Simulation summary

Within DFT-r2SCAN, an In atom (bonded to 5 O; to 6 O without the defect; 3.62 Å from the defect) at an O vacancy holding one H (charge -1; as H on metal; the missing O was bonded to 1 In and 2 Ga; nearest metals Ga at 1.3 Å, Ga at 2.0 Å, In at 2.2 Å, Ga at 3.5 Å and Ga at 3.6 Å) in indium gallium oxide (amorphous, 1 In per 5 Ga) (remark: such values missed their lab check, which had only other elements; a learned potential made the glass; metals trap two of the electrons, and in HSE06 such forms are almost never as stable as charge +1) is found to have a ¹¹⁵In quadrupole coupling C_Q (eQV_zz/h) of -225 MHz and an EFG asymmetry parameter η of 0.81. The In_Ga–Mn_Ga pair in GaN (gallium mononitride) (charge 0, spin 2, about Cs symmetry, nucleus: Ga with 4 N at 1.93 to 1.96 Å, 3.23 Å from the atom with the most spin, mean of 2 alike) was studied in DD-PBE0 on HSE06 geometries (remark: the isotropic part lacks core polarization), where its ⁶⁹Ga isotropic hyperfine coupling equals 18.7 MHz and its dipolar hyperfine coupling T(⁶⁹Ga) (A∥ = A_iso + 2T) equals 1.41 MHz. the Pt vacancy on Si-terminated I4/mmm Pt2Si(110) (ideal cut, lowest-energy termination) was studied in PBEsol + transition-state theory with r²SCAN vibrations (remark: the same calculation in r2SCAN missed its lab check on pure metals' adatoms), where its log10 of the surface-defect hopping diffusivity in cm²/s at 300 °C, parallel to [-110] equals -11.1, its log10 of the mass-transfer surface diffusivity δs·Ds in cm^3/s along [-110] at 100 °C, stoichiometric composition equals -31.8, its log10 of the mass-transfer surface diffusivity δs·Ds in cm^3/s along [-110] at 300 °C, stoichiometric composition equals -24.3 and its log10 of the mass-transfer surface diffusivity δs·Ds in cm^3/s along [-110] at 400 °C, stoichiometric composition equals -22.2. Si2H6* dissociation to 2 SiH3* on the Si-terminated (112) surface of tetragonal MoSi2 with 4.8 Cl adatoms per nm² (surface cell area 1.24 nm²) was studied in harmonic transition-state theory on optB88-vdW//rev-vdW-DF2 (remark: the same calculation in rev-vdW-DF2 missed its lab check on clean surfaces' barriers; the surface itself rearranges; the layer rearranges into a higher form than its reference, and a lower one may exist; DFT didn't follow the whole path; further bonds break past the saddle), where its log10(kf/s⁻¹) at 200 °C equals 0.3, its log10(kf/s⁻¹) at 300 °C equals 2.2, its log10(kf/s⁻¹) at 400 °C equals 3.6, its log10 of the backward rate constant in site⁻¹ s⁻¹ at 300 °C and unit coverages equals -2.5 and its log10(sr) at 300 °C, with sr the reactive sticking coefficient without blocking by the layer equals -10.4. Ru(Me-amd)2(CO)2 adsorbed on Ru(10-15) precovered with 23.6 B per nm² (1.69 nm² cell, Me-amd: N,N'-dimethylacetamidinate) was studied in rev-vdW-DF2 (remark: the search may have missed a lower arrangement of the layer), where its maximum Ru–C bond distance in the adsorbate equals 1.90 Å and its maximum C–O bond distance in the adsorbate equals 1.33 Å. Ru(acac)3 adsorbed on hydroxylated anatase TiO2(001), with 4.7 terminal OH per nm² (intact molecule, surface coverage 0.39 nm^-2) was studied in r²SCAN+rVV10 (remark: the gap nearly closes, so it's sensitive to the cell and method; the real surface's reconstruction is left out), where its length of the shortest O-H···O H-bond, measured from the surface H atom to the acceptor equals 1.61 Å, its maximum adsorption-induced Ru–O bond length change equals 0.040 Å, its maximum adsorption-induced C–O bond length change equals 0.022 Å and its largest-magnitude change in C-C bond length on adsorption (signed) equals -0.011 Å. Within DFT-r2SCAN, Y on Hf's site next to a vacancy of O in HfZrO4 in Pc (an ordered alloy, in its lowest form at each charge) (remark: the supercell may bias an open shell's anisotropy; not checked against measurements) is found to have a lowest eigenvalue of the elastic dipole tensor in charge state 0 (positive for lattice expansion) of 5.0 eV, a median of the three elastic dipole tensor eigenvalues for the defect with charge 0 (positive when the crystal tends to expand) of 5.7 eV and a maximum eigenvalue of the elastic dipole tensor Pij for q = 0 (positive = expansive) of 8.3 eV. Within DFT-HSE06, a near-interface V_C at Al2O3/4H-SiC(0001) (5.9 Å into 4H-SiC from interface 2 (C face, (000-1), 4H-SiC/Al2O3), site bonded to 4 Si) (remark: one site in one model; this method missed its lab check) is found to have a U_eff (q = +1) of 0.10 eV, a U_eff (q = 0) of 1.18 eV and a U_eff (q = -1) of -0.07 eV. A Ru_i center in Al8As7Sb in F-43m (atomically ordered alloy) was studied in DD-RSH-CAM (remark: a lower state may be missing; less sure for a partly filled d or f shell; a charge may not be stable; this method missed its lab check), where its (2+/+) level relative to the valence band maximum equals 0.26 eV and its (2+/+) level's depth below the conduction band minimum equals 1.53 eV. Within DFT-HSE06, a P_Ge center in quartz-type germanium(IV) oxide (total magnetic moment 1 μB for q = 0 and 0 μB for q = -1) (remark: one charge is never the lowest (negative U); such energies were too low in their lab check) is found to have an Eem^vert (e⁻ capture, initial q = 0) of 0.08 eV, a vertical optical transition energy for electron ionization at q = -1 of 2.59 eV, a classical (Franck-Condon) emission energy for radiative hole capture at charge -1 of 2.99 eV and an E_opt (vertical), hole photoionization to the valence band from charge 0 of 5.50 eV. Within DFT-r2SCAN, NbC in Fm-3m (in tension along [110], other stresses relaxed) (remark: past the first instability in r2SCAN) is found to have a ΔV/V0 at 10% tensile strain of 5.2 %, a ΔV/V0 at 12.5% tensile strain of 6.6 %, a ΔV/V0 at 15% tensile strain of 7.6 %, a ΔV/V0 at 17.5% tensile strain of 8.6 %, a ΔV/V0 at 20% tensile strain of 9.4 % and a ΔV/V0 at 22.5% tensile strain of 10.2 %. the Al(OH)2(H2O)-PH2 + Br2 reaction in water (Al–P bond oxidation, cluster model of AlP) (3 more waters included explicitly, 1 mol dm⁻³ etchant, oxidation proceeds stepwise) was studied in PBE0-D3(BJ)/SMD//B3LYP-D4 (remark: this method missed its lab check; rough, as its top isn't a saddle; the metal has fewer neighbors than in many solids, so may react far more easily than its film; the metal may hold too few waters; ωB97M-V's barriers on metals are below measured ones), where its ΔG‡(25 °C, largest rise from reactants or any earlier minimum) equals 0.0 kJ mol⁻¹ and its lg(k/s⁻¹) per bond from Eyring theory at 25 °C and c(etchant) = 1 mol/L equals 12.8. Within HSE06 + one-dimensional multiphonon theory, an Os_Cd center in CdTe (cadmium(II) telluride) (total magnetic moment 1 μB for q = +1 and 2 μB for q = 0) (remark: the spin is unsure; from an extrapolated curve; other routes probably dominate; such values missed their lab check badly, and real capture can be far faster) is found to have a direct multiphonon-emission cross section for conduction-band electron capture at room temperature, q = +1 of 4.6e-17 cm², a direct multiphonon-emission cross section for conduction-band electron capture at 150 K, q = +1 of 1.5e-18 cm², a direct multiphonon-emission cross section for conduction-band electron capture at 450 K, q = +1 of 1.5e-16 cm², a nonradiative electron capture coefficient at room temperature, direct multiphonon emission, for a center initially in charge state +1 of 1.7e-09 cm³/s, an Eσ for electron capture near 300 K, initial charge state q = +1 of 0.09 eV and a direct multiphonon-emission cross section for valence-band hole capture at room temperature, q = 0 of 9.5e-23 cm². Si on Al's site next to a vacancy of N in wurtzite AlN in P63mc (charge +1, spin 1/2, about Cs symmetry, nucleus: Al with 4 N at 1.88 to 1.90 Å, 6.3 Å from the atom with the most spin, mean of 2 alike) was studied in DFT-HSE06 (remark: the isotropic part lacks core polarization), where its a_iso(²⁷Al) equals 11.3 MHz and its ²⁷Al anisotropic hyperfine constant b (A∥ = a + 2b) equals 1.24 MHz. Within DFT-HSE06, the Li_Mg–H_i pair in MgO (magnesium monoxide) (charge -1, spin 1/2, about C3v symmetry, nucleus: Li with 1 H at 1.69 Å and 3 O at 2.00 Å, part of the defect, 1.69 Å from the atom with the most spin) (remark: this charge is never the stable one) is found to have a smallest-magnitude principal component of the ⁷Li HFC tensor of 15.5 MHz, a ⁷Li A-tensor eigenvalue with the second-largest absolute value of 15.5 MHz and a ⁷Li A-tensor eigenvalue with the largest absolute value of 27.9 MHz. Within r²SCAN+rVV10//rev-vdW-DF2, Si2Cl6 adsorbed on Ni/Si-terminated NiSi(111) precovered with 0.6 iPr-dad per nm² (1.54 nm² cell, iPr-dad: 1,4-diisopropyl-1,4-diazabutadiene) (remark: the same calculation in rev-vdW-DF2 missed its lab check on clean surfaces) is found to have an adsorbate binding energy (negative = attractive) of -0.68 eV. An O atom (bonded to 3 In and 1 Zn; 2.66 Å from the defect) at an O vacancy holding one H (charge +1; as H on metal; the missing O was bonded to 4 In; nearest metals In at 2.1 Å, In at 2.3 Å, In at 2.3 Å, In at 2.5 Å and In at 3.1 Å) in amorphous In-Ga-Zn oxide (In:Ga:Zn = 3:1:1) was studied in DFT-r2SCAN (remark: not checked against measurements; a learned potential made the glass; without the cell's charged background, about 0.2 eV higher per unit of positive charge; with the core hole its sign may differ), where its O 1s BE shift (initial state only) vs. mean O BE of the defect-free film equals -0.20 eV and its initial-state O 1s core-level binding energy shift relative to the same atom in the defect-free structure equals -0.06 eV. Within PBE0-D3(BJ) on r²SCAN+rVV10 geometries, the reaction In-O + H2 → In-H + H-O of one molecule with one In-O bond in amorphous In2O3 (at one 2.13 Å bond picked for a low transition state, with the attacked In bonded to 5 O, and the leaving O to 4 In at angles of 102°, 112° and 141° to the bond) (remark: the same calculation in r2SCAN+rVV10 missed its lab check on reaction energies; a learned potential made the glass; other bonds change too; the search is unsure in glasses with a metal; reducing the cations instead may be far more favourable; includes a lasting rearrangement of the glass) is found to have an energy of the product minus that of the free molecule plus the empty glass of 0.28 eV. Within r²SCAN+rVV10, the etch step (*N)(*O)2Si(NH2) + HF(g) → (*O)2SiF(NH2) + *NH (HF breaking the Si-N back bond) on non-crystalline Si2N2O with functional groups at areal densities of 1.7 nm⁻² (NH2), 3.4 nm⁻² (OH) and 3.4 nm⁻² (NH) (at the Si atom initially bonded to two O (1.63, 1.64 Å) and two N (1.71, 1.72 Å), 1.72 Å bond cleaved, 1.18 nm² surface cell) (remark: its edge-sharing tetrahedra may be unusually reactive; one patch of a glass that a learned potential made; one site of one small amorphous model; the surface is metastable, as it has a lower form) is found to have a d(Si–F) of the new bond in the product of 1.61 Å and a d(N–H) of the new bond in the product of 1.01 Å. Within rev-vdW-DF2, an ordered monolayer of the carboxylic acid C5H10O2 (R-COOH → RCOO* + ½ H2, R = butyl) on clean Rh(111) single-crystal surface (remark: not checked against measurements; a small difference, which magnifies errors) is found to have a reaction energy per additional molecule as coverage goes from 4.02 to 4.60 nm⁻² (negative if favourable) of -1.2 eV and a reaction energy per additional molecule as coverage goes from 4.60 to 5.36 nm⁻² (negative if favourable) of -0.8 eV. a cluster of 2 Nb atoms on adsorbate-free tetragonal W2N(001) isostructural with β-Mo2N (putative global minimum, unreacted with the surface) was studied in r²SCAN+rVV10 (remark: this method missed its lab check; rests on an intact structure that is metastable against reacting with the surface; the slab's magnetism may be an artefact; the surface is metastable, as it has a lower form), where its binding energy per atom relative to isolated adatoms (positive = bound) equals 0.19 eV, its E_(N−1) + E1 − EN (adsorbed clusters and isolated adatom) equals 0.39 eV, its energy per metal atom referenced to the bulk phase of the metal equals 0.94 eV and its mean adsorption energy per atom relative to free atoms (positive = exothermic) equals 5.82 eV. A surface Si atom (bonded to Si and 2 Ge, and to N of the adsorbate; 1.9 Å below the adsorbate-free surface's top heavy atom) beside reacted Hf(NMe2)4 (turned into C8H24ClHfN4 (with Cl from the slab, on Si)) on (100)-oriented Si0.5Ge0.5 in the 2×1 dimer reconstruction with one chemisorbed Cl at every dimer atom (surface coverage 0.82 nm⁻²) was studied in HSE06 ΔSCF on r²SCAN+rVV10 geometries (remark: its lab check passed, but had no case like this; one random arrangement of the alloy; other products may be lower; less sure, as electrons probably drifted into a level that the hole pulls down), where its EB(Si 2p3/2) (adsorbate-free surface E_vac = 0, calibrated to one experimental line) equals 106.21 eV and its XPS chemical shift of Si 2p3/2 from the substrate component equals 0.77 eV. CdSe (cadmium(II) selenide) in P63mc (wurtzite phase, under pure shear stress on the (0001) plane in the [1-100] direction) was studied in DFT-PBEsol, where its Cauchy shear stress τ under 21% shear deformation equals 2.07 GPa, its Cauchy shear stress τ under 24.5% shear deformation equals 2.13 GPa, its Cauchy shear stress τ under 28% shear deformation equals 2.09 GPa and its Cauchy shear stress τ under 31.5% shear deformation equals 1.94 GPa. Within r²SCAN molecular dynamics, one impact of a neutral 25 eV Ar atom on fluorinated monoclinic HfO2(-111) with 18.3 F per nm², after 4.6 exchanges per nm² of O for 2 F (polar angle 0°, aim 0.1 Å from highest Hf, trajectory clearing an F at 1.2 Å above the top by 1.35 Å and an F at 1.0 Å above the top by 1.67 Å, T_slab = 0 K) (remark: not checked against measurements; one trajectory, not a mean) is found to have an angle of reflection θr of Ar relative to the normal of 21 degrees and an angle between the incident and final velocities of the scattered Ar of 159 degrees.